Computed values

* (010) alpha-PbF₂ surface (Pnma), 3.9 Å thick film: RPBE (remark: doubtful: it includes the strain energy of another functional's geometry) surface energy 0.06 J/m²
* FePtPdNi (Pmmm): GGA-PBE energy of formation -0.14 eV per atom
* MgGe₂O₅ (Pc), P replacing O (site 2 of 10), sublattice concentration 1/20: GGA-PBE substitution energy 4.93 eV
* Pt₂Pd₂GeSi₃ (Pm), Au replacing Pt (next to 3 Ge, 4 Pd and 3 Si), 25% Au doping: r²SCAN density of states within about 0.4 eV of the Fermi level 0.287 states/eV per atom
* InTe (C2/m): GGA-PBEsol energy of formation -0.27 eV per atom [experimental value: InTe (I4/mcm): formation enthalpy = -17.2 kcal/mol (298 K)]
* Cs₂SnCl₆ (I4/mmm): GGA-PBEsol lattice constant a 7.303 Å, lattice constant c 10.32 Å, density 3.602 g/cm³, mean distance to the nearest neighbour 2.716 Å, mean distance from Sn to its 6 nearest neighbours 2.449 Å
* GeSiN₂O (P2₁), neutral Si monovacancy, 30-atom supercell, referenced to the pure elements: LDA (remark: doubtful: it includes the strain energy of another functional's geometry) defect formation energy 13.36 eV
* HfZrSi₂SeS (Imm2): r²SCAN calculated band gap 0.00 eV
* CuPt-type Ga₂AsSb: r2SCAN+SOC (remark: doubtful: it includes the strain energy of another functional's geometry) energy of formation -0.31 eV per atom
* CoNiSi4 (Pmmn), neutral Co-on-Ni antisite, 24-atom cell, from the pure elements: MACE-MPA-0 (machine-learned potential) defect formation energy -0.39 eV
* KNaAlGaTe₄ (I222): GGA-PBEsol mean distance from Ga to its 4 nearest neighbours 2.651 Å
* Ta₃Nb₂C₅ (R3̄m), Hf replacing Nb, 16.7% Hf doping: LDA density of states within about 0.4 eV of the Fermi level 0.329 states/eV per atom